Simulation summary

PBE0-D3(BJ) gives the gas-phase reaction Cr(CO)5(N2) → Cr(CO)4(N2) + CO a R(Cr-C_LG) in the reactant, LG = leaving group of 1.895 Å, a Σ(Wiberg-Mayer bond orders) to the leaving ligand of 0.77, a relaxed force constant (1/compliance constant) of the scissile bond of 230 N/m, a net Bader charge on the leaving group in the reactant of -0.20 e and a D_e to unrelaxed fragments of 190 kJ mol⁻¹.
PBE0-D3(BJ) predicts that the gas-phase reaction Cr(CO)5(NMe3) → Cr(CO)4(NMe3) + CO has a R(Cr-C_LG) in the reactant, LG = leaving group of 1.883 Å, a Σ(Wiberg-Mayer bond orders) to the leaving ligand of 0.81, a relaxed force constant (1/compliance constant) of the scissile bond of 236 N/m, a net Bader charge on the leaving group in the reactant of -0.25 e and a D_e to unrelaxed fragments of 189 kJ mol⁻¹.